Within harmonic transition-state theory on r2SCAN+rVV10//rev-vdW-DF2, the reaction cyclo[C(CHC)CCHCHCH]* → cyclo[CCCHCHCH]* + CHC* on Al-terminated RuAl(100) (remark: the same calculation in rev-vdW-DF2 missed its lab check on barriers) is found to have a log10 of the forward rate constant in s⁻¹ at 200 °C of 1.0, a log10 of the forward rate constant in s⁻¹ at 300 °C of 3.2, a log10 of the forward rate constant in s⁻¹ at 400 °C of 4.7 and a common logarithm of the rate constant of the back reaction in s⁻¹ per site, at 300 °C and unit coverages of 3.5.